Computed values

Compound  Symmetry  System  Functional  Remark  ΔE_rxn per atom removed (overall reaction) [eV]
bulk LaCl3  P63/m  etch reaction LaCl3(s) + 3 HI(g) → LaI3(g) + 3 HCl(g)  r2SCAN+rVV10  -  3.56
β-ZrF4(100) with one added ZrF4 unit  -  reaction Zr* + 4 F* + 3 CH3OH(g) → ZrF(OCH3)3(g) + 3 HF(g) at the added Zr atom (originally bonded to 6 F), 1.54 nm² cell  r2SCAN+rVV10  this method missed its lab check on which materials etch  3.39
bulk MgF2  P42/mnm  etch reaction MgF2(s) + CH3SH(g) → MgF(SCH3)(g) + HF(g)  RPBE//r2SCAN+rVV10  only r2SCAN+rVV10 has a lab check's verdict  3.70
α-AlF3(01-12) at its sixfold site  -  reaction Al* + 3 F* + 2 HCl(g) → Al vacancy + AlFCl2(g) + 2 HF(g) at a top Al atom (originally bonded to 6 F), 1.92 nm² cell  r2SCAN+rVV10  this method missed its lab check on which materials etch  6.20
NiF2(110) surface  -  reaction Ni* + 2 F* + 2 NH3(g) → Ni vacancy + NiF2(NH3)2(g) at a top Ni atom (originally bonded to 5 F), surface area of 1.20 nm² per cell  rev-vdW-DF2//r2SCAN+rVV10  not checked against measurements; a structure isn't fully relaxed; another spin state is close in energy; its electronic state is in doubt  1.50
fluorinated m-HfO2(-111) with 18.3 F/nm²  -  reaction Hf* + 4 F* + 3 Si(CH3)3(OCH3)(g) → Hf vacancy + HfF(OCH3)3(g) + 3 SiF(CH3)3(g) at a top Hf atom (originally bonded to 6 F; already out on the surface, 6.3 Å from its lattice site), on a reconstructed surface, cell area 1.31 nm²  r2SCAN+rVV10  this method missed its lab check on which materials etch; the surface has many rebuilt forms, and lower ones may exist; the surface is metastable, as it has a lower form  2.27
periodic bulk crystal of ScF3  Pm-3m  etch reaction ScF3(s) + 3 HNMe2(g) → Sc(NMe2)3(g) + 3 HF(g)  HSE06-D3(BJ)//r2SCAN+rVV10  only r2SCAN+rVV10 has a lab check's verdict  7.62
periodic bulk crystal of LiF  Fm-3m  etch reaction LiF(s) + CF3COOH(g) → Li(CF3COO)(g) + HF(g)  r2SCAN+rVV10  -  2.37
β-ZrF4(100) with one extra ZrF4 unit  -  reaction Zr* + 4 F* + SiH4(g) → ZrHF3(g) + SiH3F(g) at the added Zr atom (originally bonded to 6 F), surface area of 1.54 nm² per cell  ωB97M-V//r2SCAN+rVV10  r2SCAN+rVV10 missed its lab check on which materials etch  3.05
bulk GeO2  P42/mnm  etch reaction GeO2(s) + 4 Hhfac(g) → Ge(hfac)4(g) + 2 H2O(g)  r2SCAN+rVV10  -  1.16
fluorinated anatase TiO2(101) at an F density of 10.3 per nm²  -  reaction Ti* + 4 F* + H(Me2amd)(g) → Ti vacancy + TiF3(Me2amd)(g) + HF(g) (Me2amd = N,N'-dimethylacetamidinate) at a top Ti atom (originally bonded to 4 O and 2 F), surface area of 1.16 nm² per cell  RPBE//r2SCAN+rVV10  r2SCAN+rVV10 missed its lab check on which materials etch  1.85
periodic bulk crystal of AgCl  Fm-3m  etch reaction AgCl(s) + HBr(g) → AgBr(g) + HCl(g)  RPBE//r2SCAN+rVV10  only r2SCAN+rVV10 has a lab check's verdict  0.73
(111) surface of β-PbF2  -  reaction Pb* + 2 F* + SiBr4(g) → Pb vacancy + PbFBr(g) + SiFBr3(g) at a top Pb atom (originally bonded to 7 F), surface area of 1.35 nm² per cell  r2SCAN+rVV10  this method missed its lab check on which materials etch; may include a rearrangement of the surface; the vacancy's form may be peculiar to r2SCAN+rVV10  1.71
periodic bulk crystal of Ga2O3  C2/m  etch reaction 1/2 Ga2O3(s) + 3 HCl(g) + NMe3(g) → GaCl3(NMe3)(g) + 1.5 H2O(g)  ωB97M-V//r2SCAN+rVV10  only r2SCAN+rVV10 has a lab check's verdict  -1.70